Calculated properties

compound	symmetry	system	theory	remark	work function [eV]	observed
Rb2Pd3Se4	Fddd	(010) surface, 5.5 Å film	PBEsol	-	3.58	-
iron(III) oxide (0001)	R-3c	8.8-Å-thick slab	r²SCAN	-	3.34	Fe2O3 (α, R-3c): work function 5.4 eV (single crystal, (0001) face, polished and annealed)
TiNbO4	-	(100) film, about 13 Å thick ({110} on the underlying tetragonal axes), with Se for the outermost O	r²SCAN	doubtful	5.15	-
Ti2PtNiGe2	R3m	(11-20) surface, 6.1 Å film	PBEsol	-	4.34	-
Ag3In	P-6m2	(11-20) surface, 4.6 Å film	r²SCAN+SOC	-	4.39	-
PtPdSi₂ (010)	Pmc2₁	12.2-Å-thick slab	PBE	-	4.78	-
ordered PtGe₀.₅Si₀.₅	-	(100) thin film, thickness t ≈ 7 Å (ordered-cell indices), Ta substitution at the outermost Ge sites	HSE03	doubtful: this k-mesh is coarse for a metal	4.42	-
WC-type NbN	P-6m2	(11-20) surface, 4.4 Å film	rVV10	-	4.10	NbN (phase not stated): work function 3.92 eV
ScVC2	R-3m	(11-20) surface, 6.1 Å film	WC	-	3.20	-
TiPdSi₂ (001)	P2₁/m	13.7-Å-thick slab	PBEsol	-	4.95	-
TiVO4	Pmn21	(100) surface, 7.4 Å film	PBEsol	-	4.73	-
Co₆Pd (100)	C2/m	8.4-Å-thick slab	PBE	-	4.65	-